Simulation summary

| Formula | Symmetry | System | Functional | Remark | Result |
|---|---|---|---|---|---|
| TiSi<sub>2</sub> (titanium disilicide) | #63 | freestanding 0.71 nm (001) film, 4-layer slab at 300 K, current in the [100] direction | RPBE on rescaled r2SCAN geometries | not checked against measurements | ballistic conductance per width 4.64 G₀/nm; ballistic conductance per cross-sectional area 0.499 ×10¹⁵ S/m²; ratio to the bulk's ballistic conductance per area 1.40; ratio to the bulk's conductivity (at the same constant relaxation time) 1.17 |
| α-calcium fluoride | - | V<sub>Ca</sub>, N↑ − N↓ equivalent to 1 μB at q = +1 and 0 μB at q = 0 | HISS | one vibration describes it poorly; from an extrapolated curve; such values missed their lab check | Huang Rhys factor (charge +1, from the geometry of charge 0) 48 |
| hydroxylated rutile SnO<sub>2</sub>(110) with terminal OH groups at 4.7 per nm² and bridging OH groups at 4.7 per nm² | - | F atom (in F5W; bonded to W) of the adsorbed product of the step O-H* + WF6 → O-WF5* + HF, surface coverage 0.78 nm⁻² | HSE06 ΔSCF on r2SCAN+rVV10 geometries | not checked against measurements; the product may have lower forms; less sure, as electrons probably drifted into a level that the hole pulls down | core-level F 1s binding-energy shift (relative to F bonded to W in gaseous WF6) -3.12 eV |
| a-Ga-Zn-O (cation ratio Ga:Zn = 1:1) | - | O atom (bonded to 2 Ga and 1 Zn at 1.81 to 1.95 Å) (the higher in coupling of 2 such), quenched structure 7, no defects | r2SCAN with semicore states | such values missed their lab check; a learned potential made the glass | quadrupole coupling C_Q of ¹⁷O 5.22 MHz |